With transition-state theory on optB88-vdW//r2SCAN+rVV10, we obtain for the reaction HfCp(NMe2)3 → Hf(C5H5)(NMe2)2* + NMe2* (HfCp(NMe2)3 = (cyclopentadienyl)tris(dimethylamido)hafnium) at a full inhibitor layer of butylamine (bound by BuNH2 → C4H10N* + ½ H2; 6.1 per nm²) on clean W(110) (10 Pa gas pressure, 1.48 nm² cell) (remark: not checked against measurements; a surface atom is drawn up, over an unknown barrier; from a constrained structure, not a true saddle; with estimated vibrations) a log10 of the surface reaction rate constant relative to the adsorbed state, k in s⁻¹, T = 250 °C of -94.2.
Calculations on the reaction SiMe2(NMe2)2 → SiMe2(NMe2)* + NMe2* (SiMe2(NMe2)2 = bis(dimethylamino)dimethylsilane) on amorphous Al2O3 surface bearing 7.2 OH groups per nm² (10 Pa gas pressure, 1.11 nm² cell) with transition-state theory on HSE06-D3(BJ)//r2SCAN+rVV10 (remark: r2SCAN+rVV10 missed its lab check on sticking probabilities; one patch of a glass that a learned potential made; other bonds change too; the saddle covers only part of the step; the slab has a lower form; with estimated vibrations) yield a log10 of the surface reaction rate constant relative to the adsorbed state, k in s⁻¹, T = 250 °C of -4.6.
Calculations on the reaction Ti(NMe2)4 → Ti(NMe2)3* + NMe2* (Ti(NMe2)4 = tetrakis(dimethylamido)titanium) on amorphous TiO2 surface bearing 4.1 OH groups per nm² (10 Pa gas pressure, 1.46 nm² cell) with transition-state theory on HSE06-D3(BJ)//r2SCAN+rVV10 (remark: r2SCAN+rVV10 missed its lab check on sticking probabilities; a higher saddle may lie on the way; one patch of a glass that a learned potential made; with estimated vibrations) yield a log10 of the surface reaction rate constant relative to the adsorbed state, k in s⁻¹, T = 250 °C of 11.7.
Calculations on the reaction [C4H9S]* + Hf(OtBu)4 → OtBu* + [C4H9S]Hf(OtBu)3 (Hf(OtBu)4 = tetrakis(tert-butoxo)hafnium) at a full inhibitor layer of butanethiol (bound by BuSH + OH* → C4H9S* + H2O; 3.3 per nm²) on amorphous HfO2 surface bearing 6.7 OH groups per nm² (10 Pa gas pressure, 1.19 nm² cell) with transition-state theory on HSE06-D3(BJ)//r2SCAN+rVV10 (remark: not checked against measurements; crowded by its periodic images; from a constrained structure, not a true saddle; one patch of a glass that a learned potential made; with estimated vibrations) yield a log10 of the surface reaction rate constant relative to the adsorbed state, k in s⁻¹, T = 250 °C of -10.5.
Calculations on the reaction [C2H3O2]* + Ru(EtCp)(dmpd) → dmpd* + [C2H3O2]Ru(EtCp) (Ru(EtCp)(dmpd) = (2,4-dimethylpentadienyl)(ethylcyclopentadienyl)ruthenium) at a full inhibitor layer of acetic acid (bound by AcOH + NH2* → C2H3O2* + NH3; 4.3 per nm²) on amorphous Si3N4, surface groups: 4.3 NH2/nm² + 4.3 NH/nm² (10 Pa gas pressure, 1.16 nm² cell) with transition-state theory on HSE06-D3(BJ)//r2SCAN+rVV10 (remark: not checked against measurements; from a constrained structure, not a true saddle; its edge-sharing tetrahedra may be unusually reactive; one patch of a glass that a learned potential made; the slab has a lower form; with estimated vibrations) yield a log10 of the surface reaction rate constant relative to the adsorbed state, k in s⁻¹, T = 250 °C of -41.9.
Calculations on the reaction [S]* + Hf(NMe2)4 → NMe2* + [S]Hf(NMe2)3* (Hf(NMe2)4 = tetrakis(dimethylamido)hafnium) at a full inhibitor layer of benzenethiol (bound by PhSH → C6H5* + S* + ½ H2; 1.9 per nm²) on clean Ru(0001) (10 Pa gas pressure, 1.57 nm² cell) with transition-state theory on rev-vdW-DF2//r2SCAN+rVV10 (remark: not checked against measurements; from a constrained structure, not a true saddle; with estimated vibrations) yield a log10 of the surface reaction rate constant relative to the adsorbed state, k in s⁻¹, T = 250 °C of -6.5.
Calculations on the reaction Ru(chd)(CO)2* + H2 → Ru(chd)(CO)(H2)* + CO (with the co-reactant's H-H bond parted) on amorphous SiO2 with 4.1 OH per nm², carrying the product of Ru(chd)(CO)3 → Ru(chd)(CO)2* + CO (1.45 nm² cell, gas at 10 Pa) with transition-state theory on optB88-vdW//r2SCAN+rVV10 (remark: not checked against measurements; a higher saddle may lie on the way; one patch of a glass that a learned potential made; the precursor's own reaction is doubtful; the slab has a lower form) yield a log10 of the surface reaction rate constant relative to the adsorbed state, k in s⁻¹, T = 250 °C of -2.9.
Calculations on the reaction Hf(NMe2)4 → Hf(NMe2)3* + NMe2* (Hf(NMe2)4 = tetrakis(dimethylamido)hafnium) at a full inhibitor layer of butylphosphonic acid (bound by BuPO3H2 → PC4H10O3* + ½ H2; 5.4 per nm²), less one molecule per cell, on clean Cu(111) (10 Pa gas pressure, 1.48 nm² cell) with transition-state theory on rev-vdW-DF2//r2SCAN+rVV10 (remark: not checked against measurements; a surface atom is drawn up, over an unknown barrier; from a constrained structure, not a true saddle; the inhibitors move aside, over an unknown barrier; the reference layer relaxed to a lower form; with estimated vibrations) yield a log10 of the surface reaction rate constant relative to the adsorbed state, k in s⁻¹, T = 250 °C of -24.1.
With transition-state theory on HSE06-D3(BJ)//r2SCAN+rVV10, we obtain for the reaction O-H* + Ru(EtCp)2 → O-Ru(EtCp)* + EtCpH (Ru(EtCp)2 = bis(ethylcyclopentadienyl)ruthenium) at a full inhibitor layer of butanal (bound by butanal + H* → C4H9O*; 3.0 per nm²) on hydroxylated ZrO2(-111) in the monoclinic phase, with 4.5 bridging OH/nm² (10 Pa gas pressure, 1.33 nm² cell) (remark: not checked against measurements; from a constrained structure, not a true saddle; with estimated vibrations) a log10 of the surface reaction rate constant relative to the adsorbed state, k in s⁻¹, T = 250 °C of -26.7.
Calculations on the reaction Ru(tmm)(CO)3 → Ru(tmm)(CO)3* (between the inhibitors; Ru(tmm)(CO)3 = tricarbonyl(trimethylenemethane)ruthenium) at a full inhibitor layer of ethanol (bound by EtOH → C2H5O* + ½ H2; 5.9 per nm²) on clean Mo(110) (10 Pa gas pressure, 1.54 nm² cell) with transition-state theory on optB88-vdW//r2SCAN+rVV10 (remark: not checked against measurements; from a constrained structure, not a true saddle; the inhibitors move aside, over an unknown barrier; the top may be a constrained point on the way into the layer; with estimated vibrations) yield a log10 of the surface reaction rate constant relative to the adsorbed state, k in s⁻¹, T = 250 °C of -1.3.
Calculations on the reaction [C6H6N]* + Zr(NMe2)4 → NMe2* + [C6H6N]Zr(NMe2)3 (Zr(NMe2)4 = tetrakis(dimethylamido)zirconium) at a full inhibitor layer of aniline (bound by aniline → C6H6N* + ½ H2; 4.5 per nm²) on TiN(100) (clean surface) (10 Pa gas pressure, 1.78 nm² cell) with transition-state theory on optB88-vdW//r2SCAN+rVV10 (remark: not checked against measurements; from a constrained structure, not a true saddle; its electronic state is in doubt; with estimated vibrations) yield a log10 of the surface reaction rate constant relative to the adsorbed state, k in s⁻¹, T = 250 °C of -32.9.
With transition-state theory on optB88-vdW//r2SCAN+rVV10, we obtain for the reaction Si-H* + SiH3Cl → Si-SiH2Cl* + H2 on Si(100)-(2×1), with one H on each dimer atom (1.18 nm² cell, gas at 10 Pa) (remark: r2SCAN+rVV10 missed its lab check on sticking probabilities; with estimated vibrations) a log10 of the surface reaction rate constant relative to the adsorbed state, k in s⁻¹, T = 250 °C of -6.9.
With transition-state theory on HSE06-D3(BJ)//r2SCAN+rVV10, we obtain for the reaction O-H* + MoCl5 → O-MoCl4* + HCl at a full inhibitor layer of acetylacetone (enol) (bound by Hacac + OH* → C5H7O2* + H2O; 3.1 per nm²) on amorphous Ta2O5 surface bearing 4.7 OH groups per nm² (10 Pa gas pressure, 1.27 nm² cell) (remark: not checked against measurements; one patch of a glass that a learned potential made; the slab has a lower form; with estimated vibrations) a log10 of the surface reaction rate constant relative to the adsorbed state, k in s⁻¹, T = 400 °C of 4.2.
With transition-state theory on rev-vdW-DF2//r2SCAN+rVV10, we obtain for the reaction Hf(NMe2)4 → C8H23HfN4* + H* (by C-H scission; Hf(NMe2)4 = tetrakis(dimethylamido)hafnium) at a full inhibitor layer of aniline (bound by aniline → C6H6N* + H*; 4.5 per nm²), less one molecule per cell, on bare C54-phase TiSi2(001) (10 Pa gas pressure, 1.57 nm² cell) (remark: not checked against measurements; other bonds change too; the inhibitors move aside, over an unknown barrier; the slab has a lower form; with estimated vibrations) a log10 of the surface reaction rate constant relative to the adsorbed state, k in s⁻¹, T = 250 °C of -10.9.
With transition-state theory on optB88-vdW//r2SCAN+rVV10, we obtain for the reaction [C4H9O3P]H* + MoO2Cl2 → [C4H9O3P]MoO2Cl* + HCl at a full inhibitor layer of butylphosphonic acid (bound by BuPO3H2 + OH* → PC4H10O3* + H2O; 3.4 per nm²), less one molecule per cell, on amorphous MoO3 with 4.1 OH per nm² (a model of molybdenum's native oxide) (1.46 nm² cell, gas at 10 Pa) (remark: not checked against measurements; a structure isn't fully relaxed; from a constrained structure, not a true saddle; one patch of a glass that a learned potential made; the reference layer relaxed to a lower form; with estimated vibrations) a log10 of the surface reaction rate constant relative to the adsorbed state, k in s⁻¹, T = 400 °C of 7.4.
With transition-state theory on optB88-vdW//r2SCAN+rVV10, we obtain for the reaction Mo(C6H6)2 → C12H11Mo* + H* (by C-H scission) on amorphous WO3 with 4.1 OH per nm² (a model of tungsten's native oxide) (1.46 nm² cell, gas at 10 Pa) (remark: r2SCAN+rVV10 missed its lab check on sticking probabilities; a higher saddle may lie on the way; a lower path may exist; an electron probably moves on adsorption; may be too low, as electrons probably enter the slab's coarsely sampled conduction band; one patch of a glass that a learned potential made; the adsorbed molecule is an ion; the path was followed in a higher electronic state; with estimated vibrations) a log10 of the surface reaction rate constant relative to the adsorbed state, k in s⁻¹, T = 250 °C of -3.3.
With transition-state theory on optB88-vdW//r2SCAN+rVV10, we obtain for the reaction [C5H7O2]* + Hf(NMe2)4 → NMe2* + [C5H7O2]Hf(NMe2)3* (Hf(NMe2)4 = tetrakis(dimethylamido)hafnium) at a full inhibitor layer of acetylacetone (enol) (bound by Hacac + OH* → C5H7O2* + H2O; 2.8 per nm²) on model of the native oxide film on cobalt, wurtzite CoO(0001) with bridging OH at a surface density of 5.7 nm⁻² (10 Pa gas pressure, 1.40 nm² cell) (remark: not checked against measurements; a higher saddle may lie on the way; an unconfirmed saddle; other bonds change too; this method nearly closes the oxide's gap; with estimated vibrations) a log10 of the surface reaction rate constant relative to the adsorbed state, k in s⁻¹, T = 250 °C of -22.2.